Calculated properties

HSE06 run on HfO2:Al,Gd (P21/c monoclinic), Al on 6.25% and Gd on 6.25% of cation sites, compensating vacancies on 3.12% of O sites, unstressed, disorder represented by a single Hf28Al2Gd2O62 quasirandom cell (remark: not checked against measurements) finished: direction-averaged optical permittivity = 4.12
LDA run on aluminum-doped tetragonal Hf0.25Zr0.75O2 (space group P42/nmc) with Al on 6.25% of its cation sites and compensating vacancies on 1.56% of its O sites, unstressed, disorder represented by a single Zr23Hf7Al2O63 quasirandom cell (remark: not checked against measurements; the cell is held, and may deform if free) finished: direction-averaged optical permittivity = 5.36
LDA run on monoclinic (P21/c) Hf0.75Zr0.25O2 with Y on 12.5% of the cation sites and compensating vacancies on 3.12% of the O sites, stress-free, one quasi-random Hf21Zr7Y4O62 cell (remark: not checked against measurements) finished: direction-averaged optical permittivity = 4.90
LDA run on P21/c monoclinic ZrO2 with cation-site Sc (6.25%) and anion-site Cl (3.12%), unstressed, disorder represented by a single Zr30Sc2O62Cl2 quasirandom cell (remark: not checked against measurements) finished: direction-averaged optical permittivity = 5.38
PBEsol run on polar orthorhombic ZrO2 (space group Pca2_1) with 6.25% of the cations replaced by Y and 3.12% of the anions replaced by H, unstressed, disorder represented by a single Zr30Y2O62H2 quasirandom cell (remark: not checked against measurements) finished: direction-averaged optical permittivity = 5.46
r²SCAN run on yttrium-doped tetragonal HfO2 (space group P42/nmc) with Y on 12.5% of its cation sites and compensating vacancies on 3.12% of its O sites, on a (001) polar-phase template at +2% epitaxial strain, in its own energetically favored orientation, one Hf28Y4O62 quasirandom configuration (remark: not checked against measurements; the tetragonal cell is distorted, and is tetragonal only on average) finished: direction-averaged optical permittivity = 4.48
r2SCAN+rVV10 run on cation–anion co-doped tetragonal Hf0.5Zr0.5O2 (P42/nmc) with Gd on 12.5% of cation sites and F on 6.25% of anion sites, unstressed, disorder represented by a single Hf14Zr14Gd4O60F4 quasirandom cell (remark: not checked against measurements) finished: direction-averaged optical permittivity = 4.73
r²SCAN run on polar orthorhombic (Pca21) Hf0.25Zr0.75O2 with Ti on 3.12% of the cation sites, unstressed, disorder represented by a single Zr24Hf7TiO64 quasirandom cell (remark: not checked against measurements) finished: direction-averaged optical permittivity = 5.02